{"compound": "TaC", "space_group": "Fm-3m", "system": "Mo interstitial defect", "method": "r2SCAN", "remark": "not checked against measurements", "solution energy (against bulk Mo) [eV]": 10.80}
{"compound": "a-Ta2O5", "system": "one H2O molecule, lowest-energy site in one cell, centered 2.19 Å from the nearest atom of the pristine glass, shortest contact H–O 2.04 Å", "method": "r2SCAN on r2SCAN+rVV10 geometries", "remark": "not checked against measurements; a learned potential made the glass; for the intact gas, which may also react with the glass", "solution energy (from the free gas, negative if bound) [eV]": -0.54}